{"formula": "Rh2Si", "sg": "Pnma, no. 62", "case": "N interstitial (N_i)", "xc": "PBEsol", "remark": "not checked against measurements", "defect formation energy relative to the lowest-energy N site at the Si-rich limit where a native defect becomes spontaneous [eV]": 0.48}